We ran transition-state theory on optB88-vdW//r²SCAN+rVV10 on the reaction BuSH → SBu* + H* (by S-H scission, opening one of the surface's Si-O bonds; BuSH = butanethiol) on a-SiO2 with 4.1 F/nm² (1.45 nm² cell, gas at 10 Pa) (remark: r2SCAN+rVV10 missed its lab check on sticking probabilities; an unconfirmed saddle; one patch of a glass that a learned potential made; the slab has a lower form; with estimated vibrations) and found that its Arrhenius E_a of the reaction from the adsorbed state at 250 °C is 1.72 eV, its common logarithm of the forward reaction rate coefficient (per second, from the adsorbed state) at 250 °C is -4.1, its log10 k_r (reverse reaction, k_r in s⁻¹) at 250 °C is 1.5 and its log10 of the site-normalized forward reaction rate in s⁻¹ at 250 °C, treating the reaction as irreversible is -9.6. When Ni at the Σ7 [-111] symmetric tilt boundary with a (321) boundary plane in bcc W (most stable interstitial site, one solute atom per 0.94 nm²) is calculated with DFT-r2SCAN (remark: this method missed its lab check), the impurity segregation energy with respect to the substitutional position in bulk W (negative = attractive) is -1.09 eV. We ran transition-state theory on r²SCAN+rVV10 on the reaction SiH3(g) + H* → SiH4(g) (abstraction by a radical) at a surface Si atom at a step's edge on H-covered Si(001)-2×1 with unrebonded SB steps (4.73 nm² cell) (remark: this method missed its lab check on barriers; a barrierless path may exist; the surface has already gained unpaired spins) and found that its log10 of the rate constant in s⁻¹ from the adsorbed state at 400 °C is 11.9 and its log10 of the rate constant in s⁻¹ from the adsorbed state at 600 °C is 12.3. We ran ωB97M-V//ωB97X-D3(BJ) on the ion-pair process e⁻ + AlH3(AsH3) → [AlH3]⁻ + [AsH3]⁺ + e⁻ (gas phase) (remark: not checked against measurements) and found that its thermodynamic threshold energy at 0 K is 9.87 eV. When an isolated pair of neutral Ne and Zr atoms (lowest electronic state found, relative to the separate atoms) is calculated with scalar-relativistic ωB97M-V (remark: not checked against measurements), the E_int at R = 1.8 Å is 2.473 eV, the E_int at R = 2 Å is 1.139 eV, the E_int at R = 2.2 Å is 0.609 eV, the E_int at R = 2.4 Å is 0.362 eV, the E_int at R = 2.6 Å is 0.244 eV and the E_int at R = 2.8 Å is 0.174 eV. When the reaction SnI* + 3 F* → Sn vacancy + SnF3I(g) at a top Sn atom (originally bonded to 6 F) on SnF4(001) surface (1.65 nm² cell) is calculated with ωB97M-V//r²SCAN+rVV10 (remark: not checked against measurements), the etch product desorption energy is 4.25 eV. When anatase TiO2 (100) (bulk I41/amd, free-standing slab, 8 cation layers) (2×1 cell, with 4 × (O replaced by NH) on each face per 72 Å² cell) is calculated with r²SCAN+rVV10 (remark: not checked against measurements), the deviation of the cation interplanar spacing d_1,2 from its bulk value (planes indexed from the surface, averaged over the two film surfaces) is -9.7 %, the deviation of the cation interplanar spacing d_2,3 from its bulk value (planes indexed from the surface, averaged over the two film surfaces) is 5.9 %, the deviation of the cation interplanar spacing d_3,4 from its bulk value (planes indexed from the surface, averaged over the two film surfaces) is -3.6 % and the deviation of the cation interplanar spacing d_4,5 from its bulk value (planes indexed from the surface, averaged over the two film surfaces) is 3.7 %. We ran RPBE on r²SCAN+rVV10 geometries on single Au adatom on a free-standing pristine GaSe monolayer (remark: the same calculation in r2SCAN+rVV10 missed its lab check) and found that its −ΔE_ads at the most stable site, relative to the free atom is 0.82 eV.